Relaxed structures from a DFT study of Be on Si's site at the 30° Shockley partial in Si (Fd-3m)

They can include metastable forms and reference structures, such as a clean host or a free molecule. Learned potentials proposed many of the starting structures, and made any amorphous part.

The defect in the perfect supercell (BeSi575, charge -1, net moment 1 μB), relaxed in r2SCAN:
576
Lattice="20.0042 -18.8602 0 20.0042 18.8602 0 0 0 15.3993" pbc="T T T"
Si 20.004 -16.506 -0.001
Si 22.226 -15.717 0
Si 15.558 -13.366 -0.001
Si 22.227 -13.36 0
Si 17.78 -12.577 0
Si 24.449 -12.572 0
Si 11.113 -10.22 -0.001
Si 17.781 -10.218 0
Si 24.451 -10.214 0.001
Si 13.335 -9.433 -0.001
Si 20.003 -9.431 0
Si 26.672 -9.427 -0.002
Si 13.336 -7.073 0
Si 20.004 -7.073 0
Si 26.677 -7.069 0.004
Si 8.891 -6.287 -0.001
Si 15.558 -6.286 0
Si 22.227 -6.288 0
Si 8.891 -3.928 -0.001
Si 15.558 -3.927 0
Si 22.228 -3.93 0
Si 4.445 -3.143 0
Si 11.113 -3.141 0
Si 17.781 -3.142 0
Si 4.446 -0.785 -0.001
Si 11.114 -0.781 0
Si 17.781 -0.783 0
Si 24.451 -0.79 -0.001
Si 6.669 0.003 0
Si 13.336 0.007 0
Si 20.005 0.001 0
Si 6.67 2.362 0
Si 13.335 2.366 0
Si 20.003 2.359 0
Si 26.672 2.351 -0.002
Si 22.227 3.143 0
Si 8.892 3.152 0.001
Si 15.557 3.154 0
Si 8.895 5.512 -0.001
Si 15.554 5.514 -0.001
Si 22.225 5.501 0
Si 11.114 6.31 0
Si 17.779 6.294 0.001
Si 24.449 6.285 -0.001
Si 31.117 6.281 -0.001
Si 24.448 8.643 -0.001
Si 17.774 8.652 -0.001
Si 20 9.433 0
Si 26.672 9.428 -0.001
Si 13.335 9.488 0.008
Si 26.672 11.787 -0.001
Si 15.521 12.553 0.008
Si 22.224 12.573 -0.001
Si 22.227 14.931 -0.001
Si 20.002 18.857 -0.001
Si 18.891 -15.72 1.924
Si 18.892 -13.362 1.925
Si 25.563 -13.356 1.925
Si 14.446 -12.578 1.924
Si 21.114 -12.574 1.925
Si 14.447 -10.219 1.924
Si 21.115 -10.216 1.926
Si 27.788 -10.209 1.923
Si 10.002 -9.433 1.924
Si 16.669 -9.431 1.925
Si 23.338 -9.43 1.925
Si 30.01 -9.42 1.92
Si 10.002 -7.074 1.924
Si 16.669 -7.073 1.925
Si 23.336 -7.072 1.928
Si 30.015 -7.061 1.91
Si 12.224 -6.287 1.924
Si 18.892 -6.287 1.925
Si 25.558 -6.291 1.924
Si 32.254 -6.311 1.899
Si 5.557 -3.929 1.924
Si 12.225 -3.928 1.924
Si 18.892 -3.928 1.925
Si 25.564 -3.933 1.923
Si 32.226 -3.95 1.913
Si 27.79 -3.154 1.916
Si 34.447 -3.157 1.916
Si 7.779 -3.142 1.925
Si 14.447 -3.14 1.925
Si 21.116 -3.144 1.925
Si 1.111 -0.788 1.924
Si 7.78 -0.784 1.925
Si 14.447 -0.781 1.925
Si 21.116 -0.786 1.925
Si 27.785 -0.796 1.922
Si 34.451 -0.798 1.922
Si 3.333 0 1.924
Si 10.002 0.005 1.925
Si 16.669 0.005 1.925
Si 23.339 -0.002 1.924
Si 30.011 -0.019 1.915
Si 36.672 -0.007 1.922
Si 30.008 2.343 1.92
Si 3.335 2.358 1.925
Si 10.003 2.363 1.925
Si 16.668 2.364 1.925
Si 23.338 2.356 1.924
Si 36.674 2.351 1.924
Si 5.557 3.146 1.925
Si 18.892 3.147 1.925
Si 25.561 3.14 1.923
Si 32.229 3.134 1.922
Si 12.224 3.153 1.925
Si 12.224 5.513 1.923
Si 18.89 5.505 1.925
Si 25.56 5.498 1.924
Si 32.229 5.493 1.923
Si 7.78 6.293 1.925
Si 14.447 6.299 1.927
Si 21.114 6.288 1.925
Si 27.784 6.282 1.923
Si 21.113 8.646 1.924
Si 27.783 8.641 1.924
Si 14.439 8.658 1.916
Si 16.665 9.436 1.927
Si 23.337 9.43 1.925
Si 16.668 11.794 1.917
Si 23.338 11.788 1.924
Si 18.891 12.571 1.927
Si 25.561 12.572 1.924
Si 18.891 14.928 1.922
Si 21.113 15.715 1.924
Si 20.004 -16.505 3.849
Si 22.226 -15.717 3.85
Si 15.558 -13.363 3.849
Si 22.228 -13.359 3.85
Si 17.78 -12.575 3.85
Si 24.45 -12.572 3.85
Si 11.113 -10.22 3.849
Si 17.781 -10.217 3.85
Si 13.335 -9.432 3.849
Si 26.674 -9.428 3.849
Si 13.335 -7.073 3.849
Si 26.676 -7.07 3.848
Si 8.891 -6.288 3.849
Si 15.557 -6.286 3.85
Si 28.902 -6.292 3.842
Si 8.892 -3.929 3.849
Si 15.558 -3.927 3.85
Si 22.227 -3.93 3.85
Si 28.897 -3.934 3.846
Si 35.559 -3.934 3.845
Si 31.122 -3.154 3.839
Si 4.445 -3.144 3.849
Si 11.114 -3.141 3.85
Si 17.781 -3.141 3.85
Si 24.452 -3.146 3.848
Si 4.446 -0.786 3.849
Si 11.114 -0.783 3.85
Si 24.451 -0.789 3.849
Si 31.118 -0.796 3.845
Si 37.785 -0.79 3.848
Si 6.668 0.002 3.85
Si 20.004 0.001 3.85
Si 26.675 -0.006 3.847
Si 33.34 -0.008 3.846
Si 33.34 2.35 3.848
Si 6.669 2.36 3.85
Si 26.673 2.352 3.848
Si 22.227 3.143 3.85
Si 28.896 3.134 3.846
Si 35.562 3.139 3.848
Si 8.892 5.506 3.85
Si 22.225 5.501 3.85
Si 28.895 5.494 3.847
Si 24.449 6.285 3.849
Si 31.118 6.281 3.848
Si 17.778 8.648 3.849
Si 24.449 8.643 3.849
Si 11.113 8.653 3.848
Si 26.672 9.427 3.849
Si 13.329 11.793 3.846
Si 20.006 11.789 3.85
Si 26.673 11.786 3.849
Si 15.556 12.568 3.847
Si 22.227 14.93 3.849
Si 17.778 15.712 3.847
Si 20.003 18.858 3.849
Si 24.452 -10.214 3.85
Si 20.003 -9.43 3.85
Si 20.002 -7.072 3.851
Si 22.224 -6.288 3.851
Si 17.78 -0.782 3.85
Si 13.336 0.005 3.85
Si 13.335 2.364 3.85
Si 20.003 2.359 3.85
Si 8.891 3.148 3.85
Si 15.558 3.149 3.851
Si 15.556 5.507 3.851
Si 11.114 6.295 3.851
Si 17.78 6.291 3.851
Si 13.338 9.435 3.851
Si 20.002 9.431 3.851
Si 22.228 12.572 3.851
Si 18.892 -15.719 5.774
Si 18.893 -13.361 5.774
Si 25.563 -13.357 5.775
Si 14.447 -12.576 5.774
Si 21.115 -12.573 5.775
Si 14.447 -10.218 5.774
Si 21.116 -10.216 5.775
Si 27.786 -10.211 5.776
Si 10.002 -9.433 5.774
Si 16.669 -9.431 5.775
Si 23.339 -9.43 5.775
Si 10.002 -7.074 5.774
Si 16.668 -7.072 5.775
Si 23.34 -7.072 5.775
Si 30.007 -7.068 5.775
Si 12.224 -6.287 5.774
Si 18.89 -6.286 5.775
Si 25.564 -6.289 5.775
Si 32.233 -6.291 5.776
Si 5.558 -3.93 5.774
Si 12.225 -3.928 5.775
Si 18.892 -3.928 5.775
Si 25.563 -3.931 5.773
Si 32.227 -3.934 5.77
Si 7.78 -3.143 5.774
Si 14.447 -3.14 5.775
Si 21.116 -3.143 5.775
Si 27.787 -3.149 5.773
Si 34.451 -3.15 5.772
Si 1.111 -0.787 5.774
Si 7.78 -0.784 5.775
Si 14.447 -0.781 5.775
Si 21.116 -0.786 5.775
Si 27.784 -0.791 5.773
Si 34.45 -0.792 5.772
Si 3.334 0 5.774
Si 10.002 0.004 5.775
Si 16.669 0.004 5.776
Si 23.339 -0.001 5.774
Si 30.008 -0.007 5.771
Si 36.673 -0.004 5.773
Si 3.335 2.358 5.774
Si 10.003 2.362 5.775
Si 16.669 2.363 5.777
Si 23.338 2.356 5.774
Si 30.006 2.351 5.772
Si 36.674 2.353 5.774
Si 5.557 3.146 5.775
Si 18.892 3.146 5.776
Si 25.562 3.14 5.774
Si 32.229 3.138 5.773
Si 12.225 3.15 5.776
Si 12.224 5.508 5.777
Si 18.891 5.504 5.776
Si 25.561 5.498 5.774
Si 32.229 5.496 5.773
Si 7.781 6.291 5.776
Si 14.447 6.293 5.778
Si 21.115 6.288 5.775
Si 27.784 6.281 5.773
Si 21.114 8.645 5.775
Si 27.784 8.64 5.774
Si 14.444 8.65 5.778
Si 10.005 9.435 5.776
Si 16.668 9.433 5.777
Si 23.338 9.429 5.775
Si 16.667 11.791 5.774
Si 23.341 11.787 5.774
Si 18.892 12.572 5.775
Si 25.563 12.572 5.774
Si 18.891 14.93 5.773
Si 21.114 15.715 5.774
Si 20.005 -16.504 7.699
Si 22.227 -15.716 7.7
Si 15.559 -13.363 7.699
Si 22.228 -13.359 7.7
Si 17.781 -12.575 7.699
Si 24.45 -12.571 7.7
Si 11.113 -10.219 7.699
Si 17.781 -10.217 7.699
Si 24.452 -10.213 7.701
Si 13.335 -9.432 7.699
Si 20.003 -9.43 7.7
Si 26.675 -9.427 7.703
Si 13.335 -7.073 7.7
Si 20.003 -7.072 7.699
Si 26.676 -7.069 7.702
Si 8.892 -6.287 7.7
Si 15.557 -6.286 7.7
Si 22.225 -6.287 7.699
Si 28.902 -6.291 7.708
Si 8.892 -3.929 7.7
Si 15.558 -3.927 7.7
Si 22.228 -3.929 7.699
Si 28.896 -3.932 7.699
Si 35.56 -3.932 7.7
Si 31.121 -3.15 7.699
Si 4.446 -3.143 7.699
Si 11.114 -3.141 7.7
Si 17.781 -3.141 7.7
Si 24.451 -3.146 7.7
Si 4.447 -0.785 7.699
Si 11.114 -0.782 7.7
Si 17.781 -0.783 7.701
Si 24.45 -0.788 7.699
Si 31.117 -0.793 7.696
Si 37.785 -0.789 7.699
Si -0.001 -0.002 7.699
Si 6.668 0.002 7.7
Si 13.336 0.006 7.701
Si 20.005 0.001 7.7
Si 26.674 -0.005 7.699
Si 33.34 -0.007 7.699
Si 6.669 2.36 7.7
Si 13.335 2.365 7.702
Si 20.003 2.359 7.701
Si 26.673 2.353 7.699
Si 33.34 2.351 7.698
Si 8.891 3.149 7.7
Si 22.227 3.143 7.7
Si 28.896 3.136 7.699
Si 35.562 3.14 7.699
Si 15.557 3.152 7.703
Si 8.892 5.507 7.702
Si 15.555 5.511 7.705
Si 22.226 5.501 7.7
Si 28.895 5.495 7.699
Si 11.114 6.296 7.702
Si 17.78 6.292 7.702
Si 24.45 6.285 7.699
Si 31.118 6.282 7.699
Si 17.778 8.649 7.703
Si 24.449 8.643 7.7
Si 11.113 8.654 7.706
Si 13.337 9.438 7.706
Si 20.002 9.432 7.701
Si 26.672 9.427 7.699
Si 13.329 11.796 7.706
Si 20.006 11.789 7.699
Si 26.674 11.786 7.7
Si 15.557 12.57 7.702
Si 22.229 12.573 7.698
Si 22.228 14.931 7.699
Si 17.779 15.713 7.699
Si 18.892 -15.719 9.624
Si 18.893 -13.361 9.624
Si 25.563 -13.355 9.626
Si 14.447 -12.578 9.624
Si 21.115 -12.573 9.625
Si 14.447 -10.219 9.624
Si 21.116 -10.216 9.624
Si 27.789 -10.208 9.629
Si 10.002 -9.433 9.624
Si 16.669 -9.431 9.624
Si 23.338 -9.429 9.626
Si 30.011 -9.417 9.633
Si 10.002 -7.074 9.625
Si 16.669 -7.073 9.624
Si 23.337 -7.071 9.623
Si 30.014 -7.058 9.64
Si 12.224 -6.287 9.625
Si 18.892 -6.287 9.625
Si 25.56 -6.29 9.627
Si 5.557 -3.929 9.624
Si 12.225 -3.928 9.625
Si 18.893 -3.928 9.625
Si 25.564 -3.932 9.623
Si 32.224 -3.942 9.624
Si 27.789 -3.152 9.629
Si 34.448 -3.154 9.629
Si 7.78 -3.142 9.624
Si 14.447 -3.14 9.625
Si 21.116 -3.144 9.625
Si 1.112 -0.787 9.624
Si 7.781 -0.783 9.625
Si 14.447 -0.781 9.626
Si 21.116 -0.786 9.625
Si 27.785 -0.794 9.623
Si 34.452 -0.796 9.623
Si 3.334 0.001 9.624
Si 10.003 0.005 9.625
Si 16.67 0.005 9.626
Si 23.34 -0.002 9.624
Si 30.009 -0.013 9.626
Si 36.673 -0.005 9.624
Si 30.007 2.347 9.624
Si 3.335 2.359 9.624
Si 10.003 2.364 9.626
Si 16.669 2.364 9.627
Si 23.338 2.356 9.624
Si 36.674 2.352 9.623
Si 5.558 3.147 9.625
Si 18.892 3.147 9.626
Si 25.562 3.14 9.624
Si 32.229 3.135 9.624
Si 12.224 3.155 9.627
Si 12.224 5.515 9.631
Si 18.89 5.505 9.627
Si 25.56 5.498 9.624
Si 32.229 5.494 9.624
Si 7.781 6.295 9.627
Si 14.444 6.305 9.631
Si 21.114 6.289 9.625
Si 27.784 6.282 9.624
Si 21.113 8.646 9.626
Si 27.784 8.641 9.624
Si 14.436 8.668 9.644
Si 16.665 9.438 9.627
Si 23.337 9.43 9.624
Si 16.669 11.796 9.631
Si 23.338 11.788 9.625
Si 18.892 12.572 9.622
Si 25.561 12.573 9.624
Si 18.893 14.93 9.624
Si 21.115 15.716 9.623
Si 32.251 -6.302 9.651
Si 20.005 -16.504 11.549
Si 22.227 -15.716 11.549
Si 15.558 -13.365 11.549
Si 22.228 -13.359 11.549
Si 17.78 -12.576 11.549
Si 11.113 -10.22 11.549
Si 17.781 -10.218 11.549
Si 13.335 -9.433 11.549
Si 20.003 -9.431 11.55
Si 13.336 -7.073 11.549
Si 20.004 -7.073 11.549
Si 26.68 -7.067 11.547
Si 8.891 -6.287 11.549
Si 15.558 -6.286 11.55
Si 22.227 -6.288 11.55
Si 8.891 -3.928 11.549
Si 15.559 -3.927 11.55
Si 22.229 -3.93 11.549
Si 28.904 -3.947 11.547
Si 4.445 -3.143 11.549
Si 11.114 -3.141 11.55
Si 17.782 -3.142 11.55
Si 4.447 -0.785 11.549
Si 24.451 -0.79 11.549
Si 31.12 -0.812 11.548
Si 37.787 -0.791 11.548
Si -0.001 -0.002 11.549
Si 6.669 0.004 11.549
Si 20.005 0.001 11.55
Si 26.675 -0.007 11.549
Si 33.34 2.345 11.548
Si 26.672 2.351 11.549
Si 22.227 3.144 11.549
Si 28.896 3.134 11.549
Si 35.562 3.136 11.549
Si 22.225 5.501 11.55
Si 28.895 5.494 11.549
Si 24.449 6.286 11.549
Si 31.117 6.281 11.549
Si 24.448 8.644 11.549
Si 26.672 9.428 11.549
Si 26.673 11.787 11.549
Si 15.526 12.559 11.543
Si 22.225 12.573 11.549
Si 22.227 14.931 11.549
Si 17.777 15.712 11.548
Si 24.45 -12.571 11.55
Si 24.453 -10.213 11.55
Si 26.674 -9.425 11.554
Si 28.907 -6.309 11.586
Si 35.564 -3.941 11.553
Si 31.135 -3.179 11.572
Si 24.453 -3.148 11.55
Si 11.114 -0.781 11.55
Si 17.781 -0.783 11.55
Si 13.336 0.007 11.551
Si 33.339 -0.017 11.55
Si 6.67 2.363 11.55
Si 13.335 2.367 11.551
Si 20.003 2.359 11.55
Si 8.892 3.153 11.55
Si 15.557 3.154 11.552
Si 8.895 5.514 11.553
Si 15.554 5.515 11.554
Si 11.114 6.312 11.554
Si 17.779 6.295 11.551
Si 11.119 8.677 11.567
Si 17.775 8.653 11.554
Si 20 9.433 11.55
Si 13.33 9.498 11.56
Si 20.001 11.791 11.551
Si 13.279 11.875 11.648
Si 18.891 -15.721 13.474
Si 18.892 -13.362 13.474
Si 25.563 -13.356 13.475
Si 14.446 -12.579 13.474
Si 21.114 -12.575 13.475
Si 14.447 -10.219 13.474
Si 21.116 -10.216 13.475
Si 27.796 -10.204 13.476
Si 10.002 -9.433 13.474
Si 16.669 -9.432 13.474
Si 23.338 -9.43 13.475
Si 30.001 -9.375 13.478
Si 10.002 -7.074 13.474
Si 16.669 -7.073 13.474
Si 23.34 -7.072 13.475
Si 30.123 -7.008 13.476
Si 12.224 -6.287 13.474
Si 18.892 -6.287 13.475
Si 25.564 -6.292 13.475
Be 32.221 -6.345 13.485
Si 32.239 -4.058 13.457
Si 5.557 -3.929 13.474
Si 12.225 -3.927 13.474
Si 18.893 -3.929 13.475
Si 25.567 -3.934 13.474
Si 27.794 -3.157 13.472
Si 34.422 -3.177 13.471
Si 7.78 -3.141 13.474
Si 14.447 -3.14 13.475
Si 21.116 -3.144 13.474
Si 1.111 -0.788 13.473
Si 7.781 -0.783 13.474
Si 14.447 -0.781 13.475
Si 21.116 -0.786 13.475
Si 27.785 -0.799 13.473
Si 34.45 -0.81 13.471
Si 3.334 0 13.474
Si 10.003 0.006 13.475
Si 16.67 0.005 13.475
Si 23.34 -0.002 13.474
Si 30.011 -0.02 13.472
Si 36.67 -0.011 13.473
Si 30.008 2.343 13.473
Si 36.673 2.349 13.473
Si 3.335 2.358 13.474
Si 10.003 2.366 13.475
Si 16.668 2.364 13.475
Si 23.338 2.356 13.474
Si 5.557 3.147 13.475
Si 18.892 3.147 13.475
Si 25.561 3.14 13.473
Si 32.229 3.132 13.473
Si 12.225 3.156 13.476
Si 12.224 5.518 13.476
Si 18.89 5.505 13.475
Si 25.56 5.498 13.474
Si 32.229 5.493 13.473
Si 7.779 6.297 13.476
Si 14.444 6.313 13.477
Si 21.114 6.289 13.475
Si 27.784 6.282 13.473
Si 21.112 8.647 13.475
Si 27.783 8.641 13.474
Si 14.429 8.677 13.479
Si 16.66 9.443 13.476
Si 23.336 9.43 13.474
Si 16.652 11.802 13.475
Si 23.337 11.788 13.474
Si 18.88 12.571 13.474
Si 25.56 12.573 13.474
Si 18.891 14.929 13.473
Si 21.113 15.715 13.474
Si 13.275 11.856 15.298
Si 28.904 -6.312 15.366
Si 28.905 -3.951 15.395
Si 35.559 -3.946 15.39
Si 31.139 -3.192 15.362
Si 24.453 -3.148 15.397
Si 31.122 -0.821 15.39
Si 37.785 -0.793 15.397
Si 26.675 -0.007 15.397
Si 33.339 -0.019 15.393
Si 33.34 2.343 15.397
Si 28.896 3.134 15.397
Si 35.561 3.135 15.398
Si 28.895 5.494 15.398
Si 11.121 8.673 15.388
Si 20 11.791 15.397
Si 17.773 15.709 15.397
